Calculated properties

crystal  space group  case  functional  remark  result
La on Hf's site near the interface of monoclinic HfO2(001) on amorphous SiO2  -  0.9 Å into the monoclinic HfO2 from interface 2, at a site bonded to 7 O  HSE06  one site in one model  total spin magnetization in charge state 0 1 Bohr magnetons; La–O bond length, the shortest bond of the La atom, in charge state 0 2.166 Å; intrinsic atomic orbital charge, La atom, q = 0 1.15 e; Hirshfeld spin population of the most spin-polarized atom, O, charge state 0 0.74 Bohr magnetons
amorphous In-Ga-Zn-O (In:Ga:Zn = 2:3:1)  -  O atom (bonded to 3 In and 1 Zn at 2.06 to 2.30 Å), defect-free, quenched sample 8  LAK on r²SCAN geometries  such values missed their lab check; a learned potential made the glass  ¹⁷O quadrupole coupling C_Q (eQV_zz/h) -2.30 MHz
fluorinated monoclinic HfO2(-111), with 18.3 F per nm²  -  band of the Hf-F stretch of F bonded to three Hf (mixed with the skeletal bend at Hf bonded to four F and three O; skeletal bend at Hf bonded to five F and three O; 3 modes per cell), 1.3 nm² cell  PBEsol  not checked against measurements; less sure, as it couples to atoms that were held; rough, from few k-points  IR band intensity per simulation cell (sum over both field directions parallel to the surface) 310 km/mol
GeS2 in the amorphous state  -  reaction Ge-S + HBr → Ge-Br + H-S of one molecule with one Ge-S bond, at one 2.27 Å bond picked as typical, with the attacked Ge bonded to 4 S, and the leaving S to 2 Ge at an angle of 82° to the bond  transition-state theory on r²SCAN+rVV10  not checked against measurements; a learned potential made the glass; may be several orders of magnitude too high; rough, as the saddle's unstable mode wasn't resolved; no tunnelling or back reaction  lg k at 25 °C (rate constant k in s⁻¹, reactant molecule already beside the bond) -6.4; reaction rate per bond at 25 °C in equilibrium with a gas reservoir at 1 bar (log10 of the value in s⁻¹) -8.4
C at the (310)[001] Σ5 STGB of bcc W  -  1.26 solute atoms per nm²  r2SCAN  this method missed its lab check  segregation energy at the most stable site, relative to the most stable site in bulk W (negative = bound) -2.88 eV
amorphous In-Ga-Zn-O (In:Ga:Zn = 2:1:2)  -  O atom (bonded to 1 In, 1 Ga and 2 Zn; to 1 In and 2 Zn without the defect; 3.12 Å from the defect) at interstitial H (charge +1; as a hydroxyl; nearest metals Zn at 2.5 Å, Zn at 2.6 Å, In at 2.8 Å, In at 2.8 Å and In at 3.2 Å)  HSE06 on r²SCAN geometries  such values missed their lab check; a learned potential made the glass; includes a lasting rearrangement of the glass  ¹⁷O quadrupole coupling C_Q (eQV_zz/h) -2.87 MHz
baddeleyite (ZrO2)  -  complex of substitutional Si on the Zr site and substitutional F on the O site, charge 0, spin 1/2, on the O site with 4 Zr at a mean 2.21 Å, about C1 symmetry, nucleus: O with 3 Zr at 2.07 to 2.15 Å, 2.85 Å from the atom with the most spin  PBEsol on HSE06 geometries  this charge is never the stable one  isotropic hyperfine interaction with the oxygen-17 nucleus -24.3 MHz; A_dip(¹⁷O) (A∥ = A_iso + 2A_dip) -2.37 MHz; eQV_zz/h at the ¹⁷O nucleus -1.08 MHz; ∫(ρ↑ − ρ↓) dV over the atom's Voronoi cell 0.034 electrons
bare iridium (111) substrate  -  band of the antisymmetric Ru-C stretch of CH bonded to two C and Ru (mixed with the skeletal bend at CH bonded to two C and Ru; 2 modes per cell) at the reacting site after the step RuCp2 → Ru(C5H5)* + C5H5*, 1.0 nm² cell  r²SCAN+rVV10  not checked against measurements; the product may have lower forms  surface-normal component of the infrared intensity per cell 0.0 km/mol
single cobalt adatom at an A-type step, with its square microfacet, on Os(0001)  -  -  RPBE  the same calculation in r2SCAN+rVV10 missed its lab check on barriers  energy barrier for adatom hops across the upper terrace 0.337 eV; hop barrier for an adatom attached at the step's foot, moving along the step 0.982 eV; barrier for adatom descent by rolling over the step edge, from the upper-edge site 0.492 eV; Ehrlich–Schwoebel barrier for hopping (step-descent saddle energy minus terrace saddle energy) 0.062 eV
HfZrO4  Pc  complex of interstitial H and substitutional Ta on the Hf site, net spin 0 μB at charge +2 and 1 μB at charge +1  HISS  one charge is never the lowest (negative U); the pair isn't bound at some charges  generalized coordinate change ΔQ, charge states +2/+1 1.63 amu^½ Å; ΔR_max between charge states +2 and +1 0.12 Å
a-InGaO (In:Ga = 1:2)  -  Ga atom (neighbours O at 1.88, 1.91, 1.92 and 1.93 Å; H at 1.72 Å; nearest metal Ga at 2.83 Å; 1.72 Å from the defect) at interstitial H (charge -1; as H on metal; nearest metals Ga at 1.7 Å, In at 2.1 Å, Ga at 2.5 Å, Ga at 3.1 Å and Ga at 3.4 Å)  r2SCAN  not checked against measurements; a learned potential made the glass; usually not the lowest form at this charge; without the cell's charged background, about 0.2 eV higher per unit of positive charge; with the core hole its sign may differ  initial-state ΔBE(Ga 1s) vs. the Ga mean in the defect-free film -0.06 eV; initial-state ΔBE(Ga 1s) vs. the same atom without the defect -0.20 eV
EtSH adsorbed on bare InAs(110)  -  coverage 0.64 per nm², intact  r²SCAN+rVV10  -  Bader charge on the adsorbate (net, positive for electron loss) 0.08 e; vacuum level shift upon adsorption -0.42 eV
diamond cubic Si  Fd-3m  complex of interstitial Cr and B at a substitutional site, charge 0, C3v symmetry, local vibrational mode: the only one found about its light atoms  r2SCAN  further local modes may be missing  fraction of the mode's kinetic energy localized on the defect's B atom 0.87; fractional contribution to the mode kinetic energy from a Si neighbour 2.07 Å away from the B of the defect 0.10; angle between ⟨111⟩ and the displacement of the defect B atom 1 degrees
aqueous-phase oxidation of Si(SiH3)2F-SiH3 (a model cluster for silicon) by ClO⁻ at the Si-Si bond  -  3 further explicit waters, etchant at 1 mol/L, multistep oxidation  DLPNO-CCSD(T)/CBS//B3LYP-D4 plus ωB97M-V/SMD solvation  this method missed its lab check; the change with temperature is unreliable; rough, as its top isn't a saddle; only the oxidant's O transfer was searched, and its Cl transfer may be much faster  per-bond log10 TST rate (rate in s⁻¹) for 1 M etchant at T = 80 °C 5.0
gas-phase dissociative ionization e⁻ + GaMe2(iPr-amd) → GaMe(iPr-amd) + CH3⁺ + 2 e⁻  -  iPr-amd: N,N'-diisopropylacetamidinato  B2GP-PLYP-D3(BJ)//ωB97X-D3(BJ)  not checked against measurements  0 K thermochemical limit for the reaction 13.08 eV
c-In2O3  -  complex of substitutional F on the O site and substitutional C on the O site, charge 0, spin 1/2, about C1 symmetry, nucleus: F with 2 In at 2.16 to 2.19 Å, part of the defect, 3.0 Å from the atom with the most spin  r²SCAN on HSE06 geometries  this charge is never the stable one; in a test radical the isotropic part was over 25% off the all-electron value  isotropic ¹⁹F hyperfine coupling constant 5.03 MHz; anisotropic ¹⁹F hyperfine constant b (A∥ = a + 2b) 10.0 MHz
Ti  P63/mmc  free-standing 1.03 nm diameter [2-1-10] nanowire, 14 atoms per repeat  PBEsol on rescaled r²SCAN geometries  a lower magnetic state may have been missed  g(E_F), electronic density of states per atom at the Fermi level 1.61 states/(eV atom)
β-Ga2O3  C2/m  interstitial Ni, charge +2, 2 unpaired electrons, no free-carrier scattering, 1e20 defects/cm³  PBEsol (partly with r²SCAN force constants) + T-matrix and Boltzmann transport  the same calculation in r2SCAN missed its lab check on dopants that give free carriers; the defect's scattering is probably a little low; leaves out scattering by the defect's spin or reorientation  mean phonon relaxation rate due to defect scattering at 1.5 THz 5.6 ns⁻¹; mean phonon relaxation rate due to defect scattering at 2 THz 30 ns⁻¹; mean phonon relaxation rate due to defect scattering at 3 THz 110 ns⁻¹; mean phonon relaxation rate due to defect scattering at 4 THz 130 ns⁻¹; mean phonon relaxation rate due to defect scattering at 6 THz 160 ns⁻¹
β-Si3N4 (10-10) with surface densities of 4.5 nm⁻² for NH2 and 4.5 nm⁻² for NH  -  Br atom (no bond to the surface; accepting 3 H bonds from N) of reacted HBr (split into Br (with no bond to the surface) and H (on N)), coverage 0.76 per nm²  HSE06 ΔSCF on r²SCAN+rVV10 geometries  its lab check passed, but had no case like this; other products may be lower  BE(Br 3d5/2) relative to E_vac of the surface prior to adsorption (single-line experimental calibration) 71.87 eV
4H-SiC  P63mc  interstitial Fe, 4H polytype, charge -2  r²SCAN + T-matrix  not checked against measurements; the defect's scattering is probably a little low; a charged defect's resonance can depend on the cell's size  f_res,min from the phonon scattering phase shifts, sharp or broad resonance 7.0 THz
amorphous In-Ga-Zn-O (In:Ga:Zn = 2:1:3)  -  O atom (neighbours Ga at 1.92 Å (which has 4 O), In at 2.19 Å (6 O), In at 2.21 Å (5 O), In at 2.43 Å (6 O); 2.69 Å from the defect) at an O vacancy (charge +2; the missing O was bonded to 3 In and 1 Zn; nearest metals In at 2.2 Å, Zn at 2.4 Å, In at 2.4 Å, In at 2.5 Å and Zn at 2.8 Å)  r²SCAN ΔSCF  not checked against measurements; a learned potential made the glass; without the cell's charged background, about 0.2 eV higher per unit of positive charge  O 1s core-level binding energy shift relative to the O average in the defect-free film 0.68 eV
amorphous In-Ga-Zn-O (In:Ga:Zn = 1:2:1)  -  nearest metal to an H on metal at interstitial H (charge -1)  HSE06 ΔSCF on r²SCAN geometries  not checked against measurements; a learned potential made the glass; without the cell's charged background, about 0.2 eV higher per unit of positive charge; some sites include a lasting rearrangement of the glass; most sites probably have a lower form  average In 3d binding energy shift for 4 sites occupied by In, with respect to the In average in the defect-free film 0.01 eV; lowest shift in In 3d core-electron binding energy (ΔCEBE) among 4 indium sites, measured from the indium mean in the defect-free film -0.33 eV; In 3d core-level shift (CLS) from the mean In 3d BE of the defect-free film, maximum across the 4 sites that are In 0.41 eV
BCl3 on wurtzite ZnO(0001) fluorinated with 5.6 nm⁻² bridging F  -  coverage 0.92 per nm², intact  rev-vdW-DF2//r²SCAN+rVV10  not checked against measurements; the slab has an unscreened polarization field; a bond of the surface opens  adsorption energy, defined as E(adsorbate/surface) − E(surface) − E(free adsorbate) -1.95 eV
ZB GaAs  -  interstitial Rh, net spin 1 μB at charge 0 and 0 μB at charge -1  HISS  this method missed its lab check  transition level ε(-/0) measured from the VBM 1.35 eV; transition level ε(-/0) measured down from the CBM 0.37 eV
Si2N2O  Cmc21  substitutional Ni on the Si site, net spin 4 μB at charge 0 and 3 μB at charge -1  HISS  the spin is unsure; such values missed their lab check  emission FWHM at 0 K for electron capture in charge state 0 0.66 eV
structurally rearranged amorphous SiO2 carrying free OH groups after adsorbing 0.7 HCl molecules per square nanometer  -  removal of one surface atom as H2O(g), 1.45 nm² cell  RPBE//r²SCAN+rVV10  not checked against measurements; a rebuilt layer, which a real surface needn't reach; an upper bound; one patch of a glass that a learned potential made  E_rem, lowest value among the sites found, any ligands sourced from the surface 4.40 eV
H-terminated Si0.5Ge0.5(100)-(2×1), one H per dimer atom, with added O at 13.1 nm⁻²  -  recoil ejection of OH from the surface, kick along the outward normal to the group OH as a whole, which has 1 O-Si bond to the surface and whose O lies 0.26 Å below the highest atom, 1.22 nm² cell at 0 K, one trajectory after a recoil of 7.268 eV  r²SCAN molecular dynamics  -  upward displacement of the OH after 6.23 fs 0.53 Å; upward displacement of the OH after 13.83 fs 1.05 Å; upward displacement of the OH after 22.8 fs 1.52 Å; upward displacement of the OH after 34.8 fs 2.01 Å; upward displacement of the OH after 49.8 fs 2.52 Å; upward displacement of the OH after 66.3 fs 3.04 Å
a-GaZnO (Ga:Zn = 2:1)  -  random O atom, defect-free  LAK with a full core hole on r²SCAN geometries  such values missed their lab check; a learned potential made the glass  mean O K-edge absorption onset over the 18 sites bonded to 3 Ga (cross-section threshold 0.25 Mb, 1 eV broadening, calibrated to the measured ZnO peak) 532.97 eV; mean O K-edge onset energy of the 7 sites coordinated by 1 Ga and 2 Zn (at a cross section of 0.25 Mb, 1 eV broadening, aligned to the experimental ZnO peak) 531.94 eV; mean O K-edge onset energy of the 4 sites coordinated by 1 Ga and 3 Zn (at a cross section of 0.25 Mb, 1 eV broadening, aligned to the experimental ZnO peak) 532.53 eV; site-averaged O K-edge XANES centroid (64 sites, range 528–548 eV, broadening 1 eV, aligned to the experimental ZnO peak) 538.72 eV; lowest O K-edge XAS centroid among 64 sites (528–548 eV window, 1 eV broadening, aligned to the experimental peak of ZnO) 538.29 eV; center of gravity of the O K-edge absorption spectrum between 528 and 548 eV (broadened by 1 eV, calibrated against the measured peak of ZnO, highest of 64 sites) 539.23 eV
a-InGaO (In:Ga = 1:5)  -  O atom (bonded to 3 Ga; 3.58 Å from the defect) at an O vacancy holding one H (charge -1; as H on metal; the missing O was bonded to 3 Ga; nearest metals Ga at 1.8 Å, Ga at 1.8 Å, Ga at 2.0 Å, Ga at 3.3 Å and Ga at 3.6 Å)  HSE06 on r²SCAN geometries  such values missed their lab check; a learned potential made the glass; metals trap two of the electrons, and in HSE06 such forms are almost never as stable as charge +1  ¹⁷O quadrupole coupling C_Q (eQV_zz/h) 7.12 MHz
Na2Si2O5 in the amorphous state  -  one N2 molecule, at one cell's lowest site, centred 2.85 Å from the nearest atom of the undisturbed glass, closest contact N to Na 2.45 Å, at rest  r²SCAN+rVV10  a learned potential made the glass  rigid-host harmonic ω_max of the guest 2490 cm^-1; harmonic vibrational frequency of the guest's 2nd highest mode with the glass atoms frozen 230 cm^-1; rigid-host harmonic frequency ω of guest mode 3 (in descending order of frequency) 180 cm^-1; 4th highest guest harmonic frequency in the frozen-host approximation 170 cm^-1; 5th highest guest harmonic frequency in the frozen-host approximation 130 cm^-1; 6th highest guest harmonic frequency in the frozen-host approximation 80 cm^-1
reaction Ru(CH3)Cp(CO)2* → Ru(CH2)Cp(CO)2* + H* on Ru(0001) precovered with 10.1 H per nm²  -  1.59 nm² cell  harmonic transition-state theory on optB88-vdW//rev-vdW-DF2  the same calculation in rev-vdW-DF2 missed its lab check on clean surfaces' barriers; the search may have missed a lower arrangement of the layer; may be too fast, as any rise to the separated fragments isn't counted  log10(k_f/s⁻¹) at 200 °C 7.8; log10(k_f/s⁻¹) at 300 °C 8.7; log10(k_f/s⁻¹) at 400 °C 9.3; common logarithm of the reaction probability per surface collision from the gas phase at 300 °C, layer blocking not included 0.0
cubic Y2O3  -  substitutional Bi on the Y site, charge +1, spin 1/2, on the Y site with 6 O at a mean 2.28 Å, about S6 symmetry, nucleus: Y with 6 O at 2.22 to 2.37 Å, 3.55 Å from the atom with the most spin, mean of 6 alike  PBEsol on HSE06 geometries  this charge is never the stable one; the isotropic part lacks core polarization  isotropic hyperfine constant a of yttrium-89 0.31 MHz; ⁸⁹Y dipolar hyperfine coupling constant T (A∥ = A_iso + 2T) -0.12 MHz